Computed values

With DFT-PBEsol, we obtain for Ti3RuRh2 [No. 123] a mean density of states in a window of roughly ±0.2 eV centred on E_F of 0.989 states/eV per atom, a G_H of 58.46 GPa, a modulus of elasticity (Hill average) of 160.9 GPa, a c11 of 263.1 GPa, a c12 of 207.1 GPa and a c13 of 177.3 GPa.

Calculations on Ca2AuAl7 [No. 115] with SCAN (remark: doubtful) yield a mean density of states in a window of roughly ±0.2 eV centred on E_F of 0.172 states/eV per atom.

With DFT-HSE06, we obtain for Co3GaAl2 [P4/mmm] a mean density of states in a window of roughly ±0.2 eV centred on E_F of 0.232 states/eV per atom, a G_H of 136.7 GPa, a modulus of elasticity (Hill average) of 335.5 GPa, a c11 of 361.7 GPa, a c12 of 126.2 GPa and a c13 of 127.2 GPa.

With DFT-PBEsol, we obtain for TiAs [P63/mmc] (+4.5% uniaxial strain along [11-20], other dimensions held) a mean density of states in a window of roughly ±0.2 eV centred on E_F of 0.471 states/eV per atom, an E_strained − E_unstrained of 19.92 meV/atom and a uniaxial stress (tension positive) of 8.108 GPa.